First-principles data

## CaPd2Zn4 intermetallic (space group P42/mnm)
r2SCAN meta-GGA results
ρλ along the worst axis: 15.0 ×10⁻¹⁶ Ω m²